[r²SCAN] CsNaPdSi₂ (#187) (remark: doubtful): average high-frequency dielectric constant = 7.318, direction-averaged n(0) = 2.705
[r2SCAN+D3(BJ)] C10H10I4N2Pt (C2/m) (remark: doubtful): average high-frequency dielectric constant = 4.672, direction-averaged n(0) = 2.162
[PBEsol] GaAl5As6 (Pmm2), at 2 GPa (remark: doubtful): average high-frequency dielectric constant = 9.980, direction-averaged n(0) = 3.159
[PBEsol] ordered Ge₀.₂₅Sn₀.₇₅O₂ (#10) (remark: doubtful): average high-frequency dielectric constant = 4.674, direction-averaged n(0) = 2.162
[AK13] Al₂BInN₄ (#156): average high-frequency dielectric constant = 5.284, direction-averaged n(0) = 2.299
[EV93] LiBSe2 (I-42d): average high-frequency dielectric constant = 5.909, direction-averaged n(0) = 2.431
[PBEsol] GaAlBAs3 (Cm) (remark: doubtful): average high-frequency dielectric constant = 11.86, direction-averaged n(0) = 3.443
[AK13] BaCa₂OSb₂Sr (#107): average high-frequency dielectric constant = 6.816, direction-averaged n(0) = 2.611
[PBEsol] ordered Cd₀.₅Mg₀.₅S₀.₂₅Se₀.₇₅ (#156) (remark: doubtful): average high-frequency dielectric constant = 5.731, direction-averaged n(0) = 2.394
[PBEsol] Sr2PbS3 (Immm): average high-frequency dielectric constant = 7.029, direction-averaged n(0) = 2.651
[r2SCAN+D3(BJ)-ATM] H₆NaO₆P (#19), pressurized to 5 GPa: average high-frequency dielectric constant = 2.319, direction-averaged n(0) = 1.523 [experiment: H6NaO6P (orthorhombic, P212121) at ambient pressure: refractive index = 1.4629 (single listed value)]
[EV93] Mg₃Se₄Te₂Zn₃ (#156): average high-frequency dielectric constant = 5.678, direction-averaged n(0) = 2.383